Computed values

Within DFT (LDA), MgZn<sub>2</sub>V<sub>2</sub>O<sub>8</sub> (space group C2/m) is found to have an enthalpy of formation of -2.54 eV per atom.
Experimentally, undoped GaS (P63/mmc) has a band gap of 2.5 eV. Within hybrid DFT (HSE06), V substituting for S in β-GaS (space group P63/mmc) (1 in 16) (remark: doubtful: the moment doesn't fit the electron count, so bands are partly filled on this k-mesh) is found to have a calculated largest spacing between adjacent energy levels near the Fermi level of 0.525 eV, a calculated electronic gap between occupied and empty levels of 0.000 eV, a total spin moment m<sub>s</sub> of the cell of 3.5 Bohr magnetons and a maximum atom-resolved spin moment of 2.870 Bohr magnetons.